Al (Fm-3m), Cd migration by the vacancy mechanism, on Al's site, paired with a vacancy of Al | r²SCAN | magnetic moment of Cd in the lowest-energy state: 0 μ_B | relaxation volume Ω_rel of the lowest-energy state: 2.5 Å3 | nearest cadmium-aluminum separation in the lowest-energy state: 2.82 Å